DFT results

Crystal, System, Functional, Remark, Result
Ru diffusing along the (20-21) grain boundary with symmetric tilt about [1-210] in hexagonal close-packed Ru, -, RPBE, the same calculation in r2SCAN missed its lab check, V_Ru migration barrier along [1-210] 1.03 eV; V_Ru migration barrier along [10-1-4] 2.21 eV; Ru self-interstitial migration energy along [1-210] 0.19 eV
Ru self-diffusion along the coincidence interface of Ru(0001) with N-terminated WC-type TaN(0001), "matched at 16:13 surface cells, rotated by 13.9°, TaN strained by 2.2% and 2.2%", RPBE, the same calculation in r2SCAN missed its lab check; an idealized interface, V_Ru migration barrier along [2-1-10] 1.78 eV; V_Ru migration barrier along [01-10] 1.78 eV; Ru self-interstitial migration energy along [2-1-10] 1.05 eV; Ru self-interstitial migration energy along [01-10] 1.05 eV